Computed values

[rVV10] monoclinic CdHg₂S₂Se in C2, monoclinic, neutral interstitial Cd, 24-atom cell, chemical potentials of the pure elements: ΔEf = 1.12 eV
[MGGAC] SrCaNI in P63mc, neutral N vacancy, 32-atom cell: net spin magnetic moment per cell = 1.068 μ_B, max. atomic spin moment ms = 0.077 μ_B
[PBE0] LaAuS2 in C2/m, Pr substituting for La, 1 in 9 (remark: 4f levels left out): calculated maximum gap around the Fermi energy = 3.174 eV, calculated ε(lowest unoccupied) − ε(highest occupied) = 3.174 eV
[SOGGA] orthorhombic FeSn₂ in Fmmm, orthorhombic, As substitutional on Fe, 1-in-12 replacement (remark: doubtful: it includes the strain energy of another functional's geometry): substitutional energy = 2.02 eV
[HSE06] rhombohedral Co₃CrMg₂S₈ in R3̄m, rhombohedral, neutral Mg monovacancy, periodic cell with 28 atoms (remark: not the ground state; doubtful: the moment doesn't fit the electron count, so bands are partly filled on this k-mesh): calculated maximum gap around the Fermi energy = 1.238 eV, calculated ε(lowest unoccupied) − ε(highest occupied) = 0.000 eV, net spin magnetic moment per cell = 4.5 μ_B, max. atomic spin moment ms = 3.010 μ_B
[LDA] (101) tetragonal Al₂Co₃Mo surface in P4/mmm, tetragonal, 7.9 Å thick: electronic density of states near the Fermi level (within about 0.2 eV) = 0.844 states/eV per atom
[HSE06] rhombohedral La₂RuSi in R3m, rhombohedral (remark: doubtful: the average over energy may be far from the value at the Fermi level itself, and can even change the other way): electronic density of states near the Fermi level (within about 0.4 eV) = 0.814 states/eV per atom
[PBEsol] rhombohedral O₆PbSr₄ in R3̄c, rhombohedral: median ħω of optical transitions = 7.278 eV